DFT results

r2SCAN+rVV10 run on Sm10Te19 (P4_2/n, #86) finished: bulk elastic modulus = 61 GPa
r²SCAN run on Ti2ReRu (Fm-3m, #225) finished: bulk elastic modulus = 234 GPa
r2SCAN+rVV10 run on Ca9Sn3O2 (P4/mmm, #123) finished: bulk elastic modulus = 50 GPa
r²SCAN run on Sc2Co3Ge5 (Cmc2_1, #36) finished: bulk elastic modulus = 134 GPa
r²SCAN run on Y2Cu3 (Cmcm) finished: bulk elastic modulus = 77 GPa
r2SCAN+rVV10 run on Mn6AlGe (C2/m, #12) finished: bulk elastic modulus = 124 GPa
GGA-PBEsol run on rock-salt lanthanum antimonide finished: bulk elastic modulus = 57 GPa [expt.: bulk modulus = 71.5 GPa]
r2SCAN+rVV10 run on Rb2LiDyBr6 (Fm-3m, #225) finished: bulk elastic modulus = 23 GPa
r²SCAN run on Cu2PSe3 (C2/m) finished: bulk elastic modulus = 50 GPa
r2SCAN+rVV10 run on Cs2Zn3S4 (Ibam, #72) finished: bulk elastic modulus = 36 GPa
r²SCAN run on Mg2ZnO3 (Cmc21) finished: bulk elastic modulus = 132 GPa
r²SCAN run on Cu2CdSiSe4 (I-42m, #121) finished: bulk elastic modulus = 67 GPa